Simulation summary

crystal & system & method & remark & result \\
\hline
OH-terminated amorphous SiO2 (4.1 OH nm⁻²) & reaction [C2H5O]* + MoCl5 → Cl* + [C2H5O]MoCl4 at a full inhibitor layer of ethanol (bound by EtOH + OH* → C2H5O* + H2O; 3.4 per nm²), less one molecule per cell,, simulation cell cross-section 1.45 nm² & r2SCAN+rVV10 & one patch of a glass that a learned potential made; the slab has a lower form & reacting Mo-O distance at the transition state 2.07 Å; reacting Cl-Si distance at the transition state 2.48 Å; reacting Mo-Cl distance at the transition state 2.45 Å; reacting O-Si distance at the transition state 1.84 Å \\
tetragonal HfO2 (P42/nmc) & epitaxially strained to the (101) plane of the polar phase at -1% biaxial strain, in its own lowest-energy orientation & r2SCAN+rVV10 & not checked against measurements & calculated E_gap 5.2 eV \\
c-Si & W in an interstitial position, charge +1, spin 1/2, about C3v symmetry, nucleus: Si with 4 Si at 2.35 to 2.37 Å, 5.93 Å from the atom with the most spin, mean of 3 alike & DD-PBE0 on HSE06 geometries & sensitive to the k-mesh & local spin population from Voronoi analysis 0.008 electrons \\
clean (111) facet of bixbyite-structured Y2O3 & surface Y atom (bonded to 5 O, and to Cl of the adsorbate; 0.8 Å below the adsorbate-free surface's top heavy atom; one of 3 alike) beside reacted MoO2Cl2 (split into ClMoO2 (on O and Y) and Cl (on Y)), adsorbed at an areal density of 0.52/nm² & HSE06 ΔSCF on r2SCAN+rVV10 geometries & its lab check passed, but had no case like this; its calibration, in a metal, may not carry over; other products may be lower; less sure for a transition metal in a compound & Y 3d5/2 XPS peak position on a binding-energy scale zeroed at the adsorbate-free surface's vacuum level and calibrated with one measured line 161.04 eV \\
[Al(H2O)6]³⁺(aq) + C4H5NO4²⁻(aq) ⇌ [Al(C4H5NO4)(H2O)3]⁺(aq) + 3 H2O & ligand, in any protonation state: L-aspartate & ωB97M-V/SMD//B3LYP-D4 with no outer waters & this method missed its lab check; the method's mean absolute error on like measurements is 8.1 log units & log10 of the complex formation constant at 25 °C 31.4; standard Gibbs free energy of reaction at 25 °C -179.2 kJ mol⁻¹ \\
one W atom on a free-standing 1H-TaS2 monolayer with a top-bottom S vacancy pair at the closest possible separation & - & rev-vdW-DF2 & the same calculation in r2SCAN+rVV10 missed its lab check & maximum binding energy over all sites, relative to the free atom (positive = bound) 7.04 eV; saddle-point energy for passing through, measured from the free-atom limit -4.74 eV; lowest-energy-site energy with respect to bulk tungsten 1.69 eV; relative energy of the pass-through transition state (zero: W atom in its bulk) 4.00 eV; most favourable site energy, adatom on the perfect sheet taken as zero -0.78 eV; relative energy of the pass-through transition state (zero: adatom on pristine sheet) 1.53 eV \\
Cl⁻ + Sn channel in DEA to gaseous SnCl & - & r2SCAN-D4//ωB97X-D3(BJ) & not checked against measurements; an atom's spin-orbit lowering may be too small & 0 K thermochemical limit for the reaction 0.39 eV \\
CHCCH* dissociation to CHCC* + H* on the CoSi2(110) surface exposing both Co and Si & - & rev-vdW-DF2 & not checked against measurements & ΔEr (each adsorbed species calculated separately) 0.08 eV \\
Cl diffusion along the symmetrical [1-10] tilt boundary (Σ = 3, (112) boundary plane) in body-centred cubic Mo & - & DFT (r2SCAN) & this method missed its lab check & excess energy of Cl on a substitutional site over the most favorable Cl configuration there 0.00 eV; ΔE_int for Cl (interstitial or interstitialcy, relative to the most stable Cl state there) 1.30 eV \\
gas-phase dissociative electron attachment e⁻ + SiF3(acac) → SiF3 + acac⁻ & acac: acetylacetonato & r2SCAN-D4//ωB97X-D3(BJ) & not checked against measurements & 0 K thermochemical limit for the reaction 1.89 eV \\
Si4O5N2 on (001)-oriented Si & Si dangling bond (backed by three Si, a centre of the Pb family) with added S near the interface, distance from interface 1 into the Si: 0.9 Å & hybrid DFT (HSE06) & one site in one model; the passivant also bonds to other atoms; this method missed its lab check & isotropic 29Si hyperfine splitting constant of the atom bearing the most spin density, in the 0 charge state -102.8 MHz \\
rutile TiO2 & (100) film at 0% biaxial strain, space group I212121, the ideal rutile cell's axes & DFT-PBEsol & not checked against measurements; its symmetry isn't settled & cell parameter a 4.593 Å; b 4.593 Å; cell length c 2.939 Å; cell volume per formula unit 31.00 Å3 \\
gaseous HfCl3(NCO) & - & PBE0-D3(BJ) & - & central-atom-to-ligand Hf-Cl distance 2.308 Å; central-atom-to-ligand Hf-N distance 1.988 Å; central Hf atomic charge from intrinsic atomic orbitals 1.32 e; atoms-in-molecules (AIM) charge of the central Hf atom 2.48 e \\
amorphous WO3 with 4.1 OH per nm² (a model of tungsten's native oxide) & reaction O-H* + MoO2Cl2 → O-MoO2Cl* + HCl, 1.46 nm² cell, gas at 10 Pa & transition-state theory on HSE06-D3(BJ)//r2SCAN+rVV10 & r2SCAN+rVV10 missed its lab check on sticking probabilities; a lower path may exist; one patch of a glass that a learned potential made; other bonds change too & log10 of the net rate per site in s⁻¹ at 150 °C, ignoring competing reactions 3.0; log10 of the net rate per site in s⁻¹ at 250 °C, ignoring competing reactions 2.3; log10 of the net rate per site in s⁻¹ at 350 °C, ignoring competing reactions 1.8; log10 of the net rate per site in s⁻¹ at 450 °C, ignoring competing reactions 1.4 \\
isolated Mo adatom on the single-layer W0.75Mo0.25/W(110) surface alloy & - & RPBE & not checked against measurements; the added element's arrangement is assumed & Ed (hopping, easiest direction) 0.767 eV \\
gaseous AsF3 & name: arsenic trifluoride & ωB97X-D3(BJ) & - & As–F distance (center to ligand) 1.717 Å; F-As-F bond angle 96 degrees \\
H-passivated 4H-SiC(0001) with one H per top-layer Si atom & band of the antisymmetric Si-C stretch of CH3 bonded to Si (mixed with the rock of CH3 bonded to Si; 2 modes per cell) at the reacting site after the step Si-H* + SiMe3(NMe2) → Si-SiMe3* + HNMe2, supercell cross-section 1.0 nm² & rev-vdW-DF2 & not checked against measurements; the product may have lower forms & IR intensity per cell with the field normal to the surface 0.0 km/mol \\
monolayer of SnTe isostructural with SnS & under +2% biaxial strain, relaxed from a polar initial structure & DFT (r2SCAN) & not checked against measurements & calculated E_gap 1.2 eV \\
one Cu atom on free-standing graphene with a four-atom vacancy (one C plus its three nearest neighbours removed) whose 6 rim atoms each carry one H & at the first-order saddle point of the penetration path & r2SCAN+rVV10 & - & vertical distance from the sheet midplane 0.62 Å; Bader charge on the Cu atom 0.59 e; Hirshfeld magnetic moment of Cu 0.03 μ_B; total magnetization 1 μ_B; nearest-neighbor Cu–H distance 1.82 Å; nearest-neighbor Cu–C distance 2.03 Å \\
the aqueous equilibrium [Pt(H2O)4]²⁺ + C2H3O2⁻ ⇌ [Pt(C2H3O2)(H2O)3]⁺ + H2O & ligand, in any protonation state: acetate & LC-ωPBE-D3(BJ)/SMD//B3LYP-D4 with no outer waters & the same calculation in ωB97M-V/SMD missed its lab check; the method's mean absolute error on like measurements is 8.8 log units & log10 of the complex formation constant at 25 °C 15.5 \\
Ga-Zn-O in the amorphous phase (Ga:Zn at. ratio 1:1) & O atom (bonded to 1 Ga and 2 Zn; 2.99 Å from the defect) (the higher in coupling of 2 such) at an O vacancy holding one H (charge -1; as H on metal; the missing O was bonded to 2 Ga and 2 Zn; nearest metals Zn at 1.9 Å, Ga at 2.1 Å, Ga at 2.1 Å, Zn at 2.2 Å and Zn at 3.2 Å) & LAK on r2SCAN geometries & such values missed their lab check; a learned potential made the glass; metals trap two of the electrons, and in HSE06 such forms are almost never as stable as charge +1 & ¹⁷O quadrupole coupling C_Q (eQV_zz/h) 5.84 MHz \\
the reaction cyclo[CH(Si)CHCHCHCH]* → (Cp)* + Si* on Si-terminated C54-TiSi2(111) & - & harmonic transition-state theory on r2SCAN+rVV10//rev-vdW-DF2 & the same calculation in rev-vdW-DF2 missed its lab check on barriers; the surface itself rearranges & log10(kf/s⁻¹) at 200 °C 11.1; log10(kf/s⁻¹) at 300 °C 11.7; log10(kf/s⁻¹) at 400 °C 12.1; log10 of the reverse reaction rate per site in s⁻¹ at unit coverages and 300 °C 9.1 \\
rutile TiO2 supercell (8 formula units) containing 2 oxygen vacancies and 4 La substituting for Ti & lowest arrangement found, stress-free, space group Cc, the ideal rutile cell's axes a ≤ b, single domain at 0 K and fixed strain & DFT-PBEsol & the same calculation in r2SCAN+rVV10 missed its lab check; the rutile cell is probably only metastable; the rutile cell is partly reconstructed; undoped rutile TiO2 comes out much too soft & lowest principal static dielectric constant 19.4; second-largest eigenvalue of the total (electronic + ionic) dielectric tensor 19.5; ε_static (largest eigenvalue) 31.4 \\
NH2-covered N-terminated ε-TaN(10-11) surface & cell cross-section 1.12 nm^2 & rev-vdW-DF2 & the surface itself rearranges & work function at a coverage of 11.6 per nm² 3.06 eV; q_Bader per adsorbate (average, 11.6 nm⁻²) -0.53 e \\
ZrF4 (β polymorph), (100) surface & reaction Zr(OCH3)* + 3 F* → Zr vacancy + ZrF3(OCH3)(g) at a top Zr atom (originally bonded to 6 F), 1.54 nm^2 surface supercell & rev-vdW-DF2//r2SCAN+rVV10 & not checked against measurements & ΔE_des of the etch product 2.98 eV \\
CHCHC* dissociation to CHC* + CH* on RuAl(100)-Al & - & r2SCAN+rVV10//rev-vdW-DF2 & the same calculation in rev-vdW-DF2 missed its lab check & forward barrier Ea,fwd, referenced to the adsorbed reactant 1.67 eV \\
symmetric Σ13(510) grain boundary in FCC Rh with tilt axis [001] & - & LAK + Landauer transport & the same calculation in r2SCAN missed its lab check & Sharvin-corrected specific resistance 0.324 fΩ m²; 1 − T̄ (T̄ = mean electron transmission probability) 43.6 %; specific Landauer conductance (per unit area) 1.347 ×10¹⁵ S/m² \\
1H-NbS2 monolayer, free-standing, with one top-side S point vacancy and one Pb atom & at the first-order saddle point of the penetration path & rev-vdW-DF2 & - & distortion energy of the sheet 5.37 eV \\
Al(CH3CH(CH2)CH3)(acac)* dissociation into Al(acac)* and CH3CH(CH2)CH3* on Al/Rh-terminated RhAl(110) & acac: acetylacetonate & rev-vdW-DF2 & this method puts whole depositions too far uphill & ΔEr (each adsorbed species calculated separately) 0.28 eV \\
gas-phase dissociative ionization e⁻ + Si(SiMe3)F2 → Si(SiMe3)F + F⁺ + 2 e⁻ & - & CCSD(T)//ωB97X-D3(BJ) & not checked against measurements & 0 K thermochemical limit for the reaction 22.87 eV \\
Co(CH3CH(CH2)NC(CH3)NCH(CH3)CH3) on the Al/Co-terminated CoAl(110) surface & - & rev-vdW-DF2 & the program warned about an electronic state & C–H bond length in the adsorbate 1.20 Å; d_max(C-C) within the adsorbate 1.55 Å; longest carbon-nitrogen bond length in the adsorbate 1.48 Å; Co–N bond length in the adsorbate 1.93 Å \\
rutile GeO2 & Ga atom occupying a Ge lattice site, charge state -1, free-carrier scattering neglected, defect concentration 1 × 10²⁰ cm⁻³ & r2SCAN + T-matrix and Boltzmann transport & this method missed its lab check on dopants that give free carriers; the defect's scattering is probably a little low & average inverse phonon lifetime due to defects at 1.5 THz 0.022 ns⁻¹; average inverse phonon lifetime due to defects at 2 THz 0.068 ns⁻¹; average inverse phonon lifetime due to defects at 3 THz 0.44 ns⁻¹; average inverse phonon lifetime due to defects at 4 THz 3.5 ns⁻¹; average inverse phonon lifetime due to defects at 6 THz 16 ns⁻¹; average inverse phonon lifetime due to defects at 8 THz 22 ns⁻¹ \\